Calculations on the Ba-Ca-La compound Ba₁₀CaLa (I4/mmm) (+2% equibiaxial strain in (100), other strain components zero) with DFT (r2SCAN) yield a lowest zone-centre optic mode frequency (negative when imaginary) of 26.25 cm^-1. With DFT (PBEsol), we obtain for the Mg-Cu-In compound Mg₃Cu₂In (P4/mmm) a lowest zone-centre optic mode frequency (negative when imaginary) of 64.94 cm^-1, a ρ_ab (phonon-limited, 300 K) of 5.430 μΩ·cm, a phonon-induced electrical resistivity in the c direction at 300 K of 7.100 μΩ·cm, an electron-phonon coupling constant λ of 0.325 and an electron mean free path λ (300 K) of 16.66 nm. Calculations on the Ta-Rh-Co compound TaRhCo (P6₃/mmc) with PET-OMat-S (machine-learned potential) yield a lowest zone-centre optic mode frequency (negative when imaginary) of 84.86 cm^-1. Calculations on the Cu-Ag compound Cu₂Ag (P4/nmm) with PET-OMat-S (machine-learned potential) yield a lowest zone-centre optic mode frequency (negative when imaginary) of 51.58 cm^-1. With DFT (r2SCAN), we obtain for infinite-layer SrCuO₂ (P4/mmm) (+2.25% [110]/[001] shear strain) a lowest zone-centre optic mode frequency (negative when imaginary) of 151.7 cm^-1. With PET-OMat-S (machine-learned potential), we obtain for LuTaSe4 (P2/c) (-1% uniaxial strain along [010]) a lowest zone-centre optic mode frequency (negative when imaginary) of 43.90 cm^-1. Calculations on CuSiS₃ (C2/m) with rVV10 yield a lowest zone-centre optic mode frequency (negative when imaginary) of 50.47 cm^-1. With DFT (r2SCAN), we obtain for ordered GaP₀.₅As₀.₅ (Pmc2₁) a lowest zone-centre optic mode frequency (negative when imaginary) of 64.92 cm^-1, an average high-frequency dielectric constant of 10.02 and a polarization-averaged long-wavelength refractive index of 3.166. With DFT (PBEsol), we obtain for WPt2 (Immm) (-2.25% uniaxial strain along [100]) a lowest zone-centre optic mode frequency (negative when imaginary) of 111.4 cm^-1. With vdW-DF-C09, we obtain for strontium silver selenide (SrAg₂Se₂) (P3̄m1) a lowest zone-centre optic mode frequency (negative when imaginary) of 61.01 cm^-1. Calculations on TaPd2 (Immm) (-2.25% biaxial strain in the (100) plane) with SevenNet-l3i5 (machine-learned potential) yield a lowest zone-centre optic mode frequency (negative when imaginary) of 99.48 cm^-1. Calculations on KCu3O2 (P-3m1) with DFT (r2SCAN) yield a lowest zone-centre optic mode frequency (negative when imaginary) of 49.46 cm^-1.